When a free-standing 2D crystal of Sn<sub>2</sub>MgO<sub>3</sub> (space group Cmme, No. 67) (2 layers) is calculated with DFT-LDA, the cleavage energy is 0.36 J/m².
We ran r2SCAN meta-GGA on CaMn2PAs (space group P3m1) and found that its density of states within about 0.2 eV of the Fermi level is 0.554 states/eV per atom, its spin polarisation near the Fermi level is -2.23 % and its largest spin moment on one atom is 2.441 μB.
We ran r2SCAN meta-GGA on a (001) slab of rock-salt zirconium monocarbide (9.4 Å film) (remark: doubtful: it includes the strain energy of another functional's geometry) and found that its surface energy is 1.75 J/m². Measurements on ZrC (Fm-3m) find a mean surface energy of 0.9 J/m².
We ran r2SCAN meta-GGA on a neutral Se vacancy (site 1 of 3) in a sheet of Ge2SSe3 (36-atom cell, from the pure elements) (remark: doubtful: it includes the strain energy of another functional's geometry) and found that its defect formation energy is 0.40 eV.